Computed values

Within GGA-PBEsol, Rb₄CdP₂ (R3̄m) is found to have a bulk modulus of 16 GPa.
Ba2SnPbO6 (C2/m) was studied in GGA-PBEsol, where its bulk modulus equals 128 GPa.
Within HISS, Mg₆HfO₈ (Fm3̄m) is found to have a bulk modulus of 143 GPa.
Within GGA-PBEsol, Nb₂SiP (P4mm) is found to have a bulk modulus of 163 GPa.
Within GGA-PBEsol, HfLuB₄ (Pmmm) is found to have a bulk modulus of 225 GPa.
Within SevenNet-0 (machine-learned potential), Ta7Ir (I4/mmm) is found to have a bulk modulus of 215 GPa.
Cu₂MnZrTe₄ (Fmm2) was studied in SevenNet-0 (machine-learned potential), where its bulk modulus equals 47 GPa.
BaRuAs (P4/nmm) was studied in GGA-PBEsol, where its bulk modulus equals 30 GPa.